GGA-PBEsol gives orthorhombic Mg2YNi (space group No. 63) a Debye temperature from elastic constants of 326.3 K.

GGA-PBEsol predicts that Rb4Zn2PbSn (space group Amm2) has a Debye temperature from elastic constants of 119.5 K.

GGA-PBEsol gives monoclinic TlNi3O6 (space group No. 12) a Debye temperature from elastic constants of 314.4 K.

AM05 gives tetragonal Ba2SrSnO (space group No. 123) a Debye temperature from elastic constants of 246.8 K.

GGA-PBEsol predicts that tetragonal TaTi2WMo2 (space group No. 123) has a Debye temperature from elastic constants of 271.2 K.

GGA-PBEsol predicts that cubic Ca6SiGeO2 (space group No. 225) has a Debye temperature from elastic constants of 503.8 K.

PET-OMat-S (machine-learned potential) gives monoclinic Ag5Au3CuSn2 (space group No. 8) a Debye temperature from elastic constants of 131.8 K.

GGA-PBEsol predicts that monoclinic Pd8Cu2In (space group No. 12) has a Debye temperature from elastic constants of 304.5 K.

GGA-PBEsol predicts that InGeO3 (space group P-31m) has a Debye temperature from elastic constants of 388.6 K.

MACE-MPA-0 (machine-learned potential) gives Cu3AuAg6 (space group C2) a Debye temperature from elastic constants of 210.7 K.

PET-MAD-S 1.6 (machine-learned potential) predicts that monoclinic RbTlIn2I2Cl2 (space group No. 10) has a Debye temperature from elastic constants of 111.3 K.

GGA-PBEsol gives NbSiC2 (space group Pmn21) a Debye temperature from elastic constants of 504.5 K.

PET-OMat-S (machine-learned potential) gives CuCoTiSe4 (space group Imma) a Debye temperature from elastic constants of 267.7 K.

SevenNet-l3i5 (machine-learned potential) predicts that monoclinic K2Na2PbO4 (space group No. 12) has a Debye temperature from elastic constants of 314.7 K.

GGA-PBEsol predicts that Hf2Ta3VC6 (space group C2/m) has a Debye temperature from elastic constants of 605.4 K.

PET-MAD-S 1.6+D3(BJ) (machine-learned potential) gives orthorhombic In3GaAs2Sb2 (space group No. 38) a Debye temperature from elastic constants of 222.4 K.

Stillinger-Weber (force field) gives Cd2Hg2ZnSe5 (space group Cm) a Debye temperature from elastic constants of 215.3 K.

PET-MAD-S 1.6 (machine-learned potential) predicts that monoclinic Au5Ga2Pb2 (space group No. 12) has a Debye temperature from elastic constants of 122.3 K.

r²SCAN gives triclinic KMgSbBr5Cl (space group No. 1) a Debye temperature from elastic constants of 140.1 K.

GGA-PBEsol gives rhombohedral Ba2AgCu (space group No. 160) a Debye temperature from elastic constants of 127.7 K.

PET-MAD-S 1.6 (machine-learned potential) gives K2TlInAu4I8 (space group P222) a Debye temperature from elastic constants of 73.67 K.

GGA-PBEsol gives orthorhombic ZrInSn (space group No. 63) a Debye temperature from elastic constants of 308.3 K.

GGA-PBEsol predicts that orthorhombic Sc4CP2 (space group No. 55) has a Debye temperature from elastic constants of 553.7 K.

r²SCAN gives monoclinic CuNiV2O7 (space group No. 9) a Debye temperature from elastic constants of 413.7 K.

GGA-PBEsol gives rhombohedral CsLuTe2 (space group No. 166) a Debye temperature from elastic constants of 168.5 K.

GGA-PBEsol predicts that monoclinic Y3Mg2Ga (space group No. 12) has a Debye temperature from elastic constants of 299.2 K.

EAM (force field) predicts that Cu4Ag4Al (space group Cm) has a Debye temperature from elastic constants of 269.3 K.

SevenNet-0 (machine-learned potential) gives monoclinic YAlNb2O8 (space group No. 5) a Debye temperature from elastic constants of 500.6 K.

HSE predicts that orthorhombic SrPdAg (space group No. 74) has a Debye temperature from elastic constants of 214.4 K.

GGA-PBEsol predicts that orthorhombic Ti3Zn2Ga (space group No. 65) has a Debye temperature from elastic constants of 392.8 K.

PET-OMat-S (machine-learned potential) predicts that monoclinic Y2CrCo2Al (space group No. 12) has a Debye temperature from elastic constants of 301.4 K.

GGA-PBEsol gives orthorhombic Ga2PSb (space group No. 31) a Debye temperature from elastic constants of 314.8 K.